crystal & space group & system & functional & density of states within about 0.2 eV of the Fermi level [states/eV per atom] & energy relative to the unstrained cell [meV/atom] & uniaxial stress, positive in tension [GPa] \\
\hline
Co$_3$NiAl$_4$ & R3 & under uniaxial strain of -1.5% in the [11$\bar{2}$0] direction, other dimensions fixed & DFT-PBE & 0.753 & 2.301 & -3.932 \\